At the r2SCAN+rVV10 level, a surface Ta atom (bonded to 5 N, and to 2 C of the adsorbate; 0.6 Å below the adsorbate-free surface's top heavy atom; one of 2 alike) beside intact adsorbed pyridine on clean (100) facet of the cubic polymorph of TaN (distorted structure) (adsorbed at a surface density of 0.65 × 10¹⁴ per cm²) (remark: the thin slab distorts; the surface is metastable, as it has a lower form) shows a shortest bond length Ta-N of 2.19 Å, a longest bond length Ta-N of 2.33 Å, a shortest bond length Ta-C (to the adsorbate) of 2.63 Å and a longest bond length Ta-C (to the adsorbate) of 2.67 Å.